[r2SCAN] BaGaBO3F2 (P6_3/m, No. 176) (remark: without LO-TO splitting): top zone-centre optical mode = 1282 1/cm